gas-phase reaction Hf(CH3O)(MeCp)2(CH3) + cyclo[NHSiH2NHSiH2] → Hf(NHSiH2NHSiH2OCH3)(MeCp)2(CH3), second reactant: a molecular model of a silazane ring of two Si; surface modeled: silicon nitride / transition-state theory with Eckart tunneling on ωB97M-V//ωB97X-D3(BJ) (remark: not checked against measurements; a structure keeps a stray imaginary mode; overstated, as the saddle lies below the reactants) / log10 of the high-pressure-limit rate constant (cm³ molecule⁻¹ s⁻¹) at 100 °C: -15.2 / log10 of the high-pressure-limit rate constant (cm³ molecule⁻¹ s⁻¹) at 200 °C: -15.5 / log10 of the high-pressure-limit rate constant (cm³ molecule⁻¹ s⁻¹) at 300 °C: -15.7 / log10 of the high-pressure-limit rate constant (cm³ molecule⁻¹ s⁻¹) at 400 °C: -15.8